| Crystal | Space group | Case | Functional | Remark | Result |
|---|---|---|---|---|---|
| Ba2TaSnO6 (barium tantalum tin oxide) | No. 123 | - | MACE-MPA-0 (machine-learned potential) | - | Voigt–Reuss–Hill shear modulus 63.30 GPa; Hill-averaged Young's modulus 155.4 GPa; C11 172.1 GPa; C12 48.27 GPa; C13 50.95 GPa; C33 215.0 GPa |
| SnWO5 (tin tungsten oxide) | No. 26 | -2% uniaxial strain parallel to [001] | PBEsol | - | static relative permittivity 8.9 |
| LaBiTi2O6 (lanthanum bismuth titanium oxide) | No. 123 | under an applied pressure of 12 GPa | LDA (VWN) | - | electronic DOS in a window of about ±0.2 eV centered on the Fermi energy 0.548 states/eV per atom |
| HfZrTiN3 (hafnium zirconium titanium nitride) | No. 156 | -1% uniaxial strain parallel to [0001] | PET-MAD-S 1.6 (machine-learned potential) | - | cell volume per atom 11.1 A^3/atom |
| Sr3BiNiO6 | C2/c | - | PBE+U | - | magnetic moment per atom 0.09 μB per atom |
| Fe-Co-Pt compound Fe2CoPt | No. 10 | - | PET-OMat-S (machine-learned potential) | - | formation enthalpy -0.05 eV atom⁻¹ |
| ZnNi3O4 (zinc nickel oxide) | No. 166 | under biaxial strain of +2% in the (0001) plane, other dimensions fixed | PBEsol | - | theoretical energy band gap 0.68 eV |
| Fe-Co-Pd-Ni compound Fe4CoPdNi2 | No. 38 | (001) biaxial strain, ε = +3% | PBEsol | - | unit cell dimension a 4.260 Å; lattice parameter b 5.221 Å; lattice parameter c 8.542 Å; density 8.847 g/cm3; average nearest-neighbor distance ⟨d_NN⟩ 2.474 Å; shortest center-to-vertex distance in the Fe coordination polyhedron 2.465 Å |
| Ag-Ni-Sn compound Ag5NiSn2 | No. 25 | +2.25% shear, axes [001] and [010] | SevenNet-l3i5 (machine-learned potential) | - | energy difference ΔE with respect to the unstrained lattice 0.412 meV/atom; shear stress component 0.329 GPa |
| In4P3As | R-3m | - | PBE | - | cell volume per atom 22.3 A^3/atom |
| Ca3ZnO4 (calcium zinc oxide) | No. 123 | - | r2SCAN+rVV10 | doubtful | hole effective mass (harmonic mean over directions) 1.443 m_0 |
| La-Ni-Al compound LaNiAl | No. 62 | - | PBE | - | unit cell dimension a 7.158 Å; lattice parameter b 4.205 Å; lattice parameter c 15.96 Å |